First-principles data

1. amorphous Al58Si42 oxide: r2SCAN+rVV10 (remark: a learned potential made the glass) harmonic phonon specific heat at 500 K 0.996 kJ/(kg K), harmonic phonon specific heat at 600 K 1.06 kJ/(kg K)
2. non-crystalline silicon-arsenic-tellurium-sulfur (14 at.% Si, 9 at.% As, 71 at.% Te and 6 at.% S): r2SCAN+rVV10 (remark: a learned potential made the glass; this method failed its lab check; its conductivities tend to be low) thermal conductivity (Allen-Feldman, 100 K) 0.110 W/(m K), thermal conductivity (Allen-Feldman, 150 K) 0.113 W/(m K), thermal conductivity (Allen-Feldman, 200 K) 0.115 W/(m K), thermal conductivity (Allen-Feldman, 250 K) 0.116 W/(m K), thermal conductivity (Allen-Feldman, 400 K) 0.116 W/(m K), thermal conductivity (Allen-Feldman, 500 K) 0.116 W/(m K)